DFT results

PET-MAD-S 1.6+D3(BJ) (machine-learned potential) run on NaLi2F3 [Immm, No. 71] (remark: doubtful: the cell and its end members may not have kept one structure) finished: ΔE_mix vs. Fm-3m LiF and Fm-3m NaF = 46.74 meV/atom
PBE+D4 run on NaLi3F4 [Pm-3m] (remark: doubtful: it includes the strain energy of another functional's geometry) finished: ΔE_mix vs. Fm-3m LiF and Fm-3m NaF = 73.50 meV/atom